[isotropic Eliashberg theory in PBEsol] AcC₂ in #139: Tc (isotropic Migdal–Eliashberg) = 0.7 K
[isotropic Eliashberg theory in r²SCAN] Ta₄ErC₅ in #166: Tc (isotropic Migdal–Eliashberg) = 9.5 K
[isotropic Eliashberg theory in PBEsol] fluorite-type Al₂Pt in #225: Tc (isotropic Migdal–Eliashberg) = 0.3 K [measured: superconducting temperature 0.55 K]
[isotropic Eliashberg theory in PBEsol] BiSrSb in #11: Tc (isotropic Migdal–Eliashberg) = 0.6 K
[isotropic Eliashberg theory in PBEsol] InNbHf₂ in #123: Tc (isotropic Migdal–Eliashberg) = 3.4 K
[isotropic Eliashberg theory in PBEsol] InAuTi₆ in #200: Tc (isotropic Migdal–Eliashberg) = 1.7 K
[isotropic Eliashberg theory in PBEsol] rock-salt LaTe in #225: Tc (isotropic Migdal–Eliashberg) = 0.2 K [measured: superconducting temperature 1.48 K (NaCl type)]
[isotropic Eliashberg theory in PBEsol] ZrSiS in #166: Tc (isotropic Migdal–Eliashberg) = 0.4 K
[isotropic Eliashberg theory in PBEsol] ZrTa3C4 in P4/mmm: Tc (isotropic Migdal–Eliashberg) = 7.2 K
[isotropic Eliashberg theory in PBEsol] PtPd₂Ti in #139: Tc (isotropic Migdal–Eliashberg) = 0.0 K
[isotropic Eliashberg theory in PBEsol] Zn₂La in #74: Tc (isotropic Migdal–Eliashberg) = 3.9 K
[isotropic Eliashberg theory in PBEsol] Hg₂Sr in #74: Tc (isotropic Migdal–Eliashberg) = 0.5 K